ordered Hg0.5Zn0.5Te (P1), neutral vacant Te site (site 5 of 6), 24 atoms per supercell
functional: vdW-DF-cx
calculated largest energy gap near the Fermi level: 0.823 eV
calculated energy of the lowest unoccupied state relative to the highest occupied state: 0.823 eV

LiNaPo (P4/nmm)
functional: HSE06
calculated largest energy gap near the Fermi level: 1.908 eV
calculated energy of the lowest unoccupied state relative to the highest occupied state: 1.908 eV

Ag4Cu4Ti2SeS7 (Cm), middle pair
functional: r2SCAN+D3(BJ)-ATM+SOC
calculated largest energy gap near the Fermi level: 1.685 eV
calculated energy of the lowest unoccupied state relative to the highest occupied state: 1.685 eV

SnMgO2 (Aem2), neutral vacant Sn site, 32 atoms per supercell
functional: HSE06+D3(BJ)
calculated largest energy gap near the Fermi level: 2.284 eV
calculated energy of the lowest unoccupied state relative to the highest occupied state: 2.284 eV